When monoclinic Li4FeSbO6 (C2, #5) (at a temperature of 300 K) is calculated with r2SCAN+U, the phonon thermal conductivity along the a axis is 3.1 W/m-K, the κph ∥ b is 2.9 W/m-K and the κL along c is 2.4 W/m-K.
When monoclinic BeP2O6 (P2_1/c, #14) (at a temperature of 600 K) is calculated with r2SCAN, the phonon thermal conductivity along the a axis is 1.9 W/m-K, the κph ∥ b is 2.3 W/m-K and the κL along c is 3.1 W/m-K.
When cubic Co3MnSe4 (P-43m, #215) (at a temperature of 600 K) is calculated with r2SCAN, the lattice thermal conductivity (kL) is 3.3 W/m-K, the lattice thermal conductivity without isotope scattering is 3.3 W/m-K, the lattice thermal conductivity at a grain size of 100 nm is 2.1 W/m-K, the phonon thermal diffusivity is 1.7 mm²/s, the volumetric heat capacity at constant volume is 1.90 MJ/(m³ K) and the mode-heat-capacity-weighted average anharmonic linewidth as a percentage of frequency is 2.1.
We ran r2SCAN+rVV10 on trigonal Sr2Bi2Te5 (P-3m1, #164) (at a temperature of 600 K) and found that its phonon thermal conductivity along the a axis is 1.1 W/m-K and its κph ∥ b is 1.1 W/m-K.